{"compound": "GaCuPdCa(11-20)", "space_group": "R3m", "system": "4.3 Å film", "method": "HSE06", "calculated band-gap energy [eV]": 0.00}
{"compound": "Mg2GeSiN4(010)", "space_group": "Pmn2_1", "system": "11.4 Å film", "method": "PBEsol+D3(BJ)", "calculated band-gap energy [eV]": 2.06}
{"compound": "MgPbSSe", "space_group": "P-6m2", "system": "(11-20) surface, 8.0 Å film", "method": "HSE06", "calculated band-gap energy [eV]": 2.33}
{"compound": "Mo5Ag", "space_group": "P2/m", "method": "HSE06", "calculated band-gap energy [eV]": 0.00}
{"compound": "NiGe(001)", "space_group": "P4/nmm", "system": "19.2 Å film", "method": "HSE06", "calculated band-gap energy [eV]": 0.00}
{"compound": "Ca4Sb2N", "space_group": "I4/mmm", "system": "(100) surface, 11.8 Å film", "method": "LDA", "calculated band-gap energy [eV]": 0.00}
{"compound": "Ga4TeSe2S", "space_group": "Pm", "method": "r2SCANh", "calculated band-gap energy [eV]": 1.71}
{"compound": "AlNi4", "system": "thin (001)-oriented layer, about 7 Å thick", "method": "HSE06", "calculated band-gap energy [eV]": 0.00}
{"compound": "In4RbI5", "system": "thin (100)-oriented layer, about 11 Å thick ({310} on the underlying cubic axes), with Au for the outermost In", "method": "HSE06", "calculated band-gap energy [eV]": 2.19}
{"compound": "PdRb2F6(111)", "space_group": "Fm-3m", "system": "4.9 Å film", "method": "sX-LDA", "calculated band-gap energy [eV]": 5.34}
{"compound": "BiInMg(110)", "space_group": "F-43m", "system": "12.4 Å film", "method": "HSEsol", "calculated band-gap energy [eV]": 0.00}
{"compound": "La2Rh2Pd", "space_group": "P4/mbm", "system": "(101) surface, 6.9 Å film", "method": "PBEsol", "calculated band-gap energy [eV]": 0.00}
{"compound": "SbP", "space_group": "P-1", "system": "atomically thin sheet, 1 layer", "method": "HISS+SOC", "calculated band-gap energy [eV]": 0.00}
{"compound": "Ni3Pd(110)", "space_group": "P4/mmm", "system": "5.5 Å film", "method": "PBEsol", "calculated band-gap energy [eV]": 0.00}
{"compound": "W2RuNi2Si4", "space_group": "P3m1", "system": "(11-20) surface, 5.9 Å film", "method": "HISS", "calculated band-gap energy [eV]": 0.00}
{"compound": "PtCa2O4(100)", "space_group": "Pbam", "system": "5.7 Å film", "method": "HSE06", "calculated band-gap energy [eV]": 1.39}
{"compound": "CoSc5(100)", "space_group": "C2/m", "system": "20.3 Å film", "method": "HSE06", "calculated band-gap energy [eV]": 0.00}
{"compound": "TaCoNiAl", "space_group": "F-43m", "system": "(110) surface, 4.2 Å film", "method": "HSE06", "calculated band-gap energy [eV]": 0.00}
{"compound": "AlTi5Sb2(101)", "space_group": "I4/mcm", "system": "4.6 Å film", "method": "vdW-DF-cx", "calculated band-gap energy [eV]": 0.00}
{"compound": "AlVF5(001)", "space_group": "Immm", "system": "3.8 Å film", "method": "PBEsol+DMFT", "calculated band-gap energy [eV]": 4.04}
{"compound": "Sn2ZrHfS8(100)", "space_group": "I-4m2", "system": "12.5 Å film", "method": "HSE06", "calculated band-gap energy [eV]": 1.40}
{"compound": "Hf2CuLaN4", "space_group": "Cmcm", "method": "HISS", "calculated band-gap energy [eV]": 1.46}
{"compound": "SnMgCs2Te4", "space_group": "I-42m", "method": "N12-SX", "calculated band-gap energy [eV]": 2.00}
{"compound": "Ni3Ge(100)", "space_group": "I4/mmm", "system": "3.6 Å film", "method": "HISS", "calculated band-gap energy [eV]": 0.00}